compound	symmetry	system	method	⁶⁹Ga quadrupolar coupling constant CQ [MHz]	spin-up minus spin-down electron count in the atom's Voronoi cell [electrons]
wurtzite GaN	P6₃mc, no. 186	point defect v_Ga, charge 0, spin 3/2, about C3v symmetry, nucleus: Ga with 4 N at 1.91 to 1.97 Å, 1.91 Å from the atom with the most spin, mean of 3 alike	PBEsol on HSE06 geometries	10.8	0.000